Calculated properties

RPBE//rev-vdW-DF2 gives the reaction Mo(C2H5)Cp2Cl* + H* → MoCp2Cl* + C2H6* on Mo(110) (remark: this method puts whole depositions too far uphill) a reaction energy with each species adsorbed separately of -0.36 eV.
RPBE//rev-vdW-DF2 gives CCCHCO* → CHCC* + CO* on Ru(10-11) (remark: not checked against measurements) a reaction energy with each species adsorbed separately of -0.86 eV.
HSE06-D3(BJ)//r²SCAN+rVV10 predicts that the reaction O-H* + HfCp2Me2 → O-Hf(C5H5)2Me* + CH4 (HfCp2Me2 = bis(cyclopentadienyl)dimethylhafnium) at a full inhibitor layer of butylphosphonic acid (bound by BuPO3H2 + OH* → PC4H10O3* + H2O; 3.4 per nm²), less one molecule per cell, on a-SiO2 with an OH site density of 4.1 sites/nm² (1.45 nm² supercell) (remark: not checked against measurements; a spectator ligand has slipped on or left its metal; one patch of a glass that a learned potential made; the slab has a lower form) has a reaction energy before product desorption, relative to the separated reactants of -0.87 eV and a ΔE_rxn (separated reactants → separated products) of -1.18 eV.